Calculated properties

At the PBE level, C1 Hf1 N2 Ti2 [P3m1, #156] (-4.5% biaxial strain parallel to (112̄0), zero out-of-plane strain) shows a near-Fermi-level density of states (DOS, window half-width ≈ 0.2 eV) of 0.316 states/eV per atom, a strain-induced change in total energy of 94.89 meV/atom and a ⟨σ∥⟩ (tension positive) of -35.59 GPa.

According to r2SCAN, Hg1 O1 Si1 Sn1 [R3m, #160] has an E_f of -0.16 eV per atom.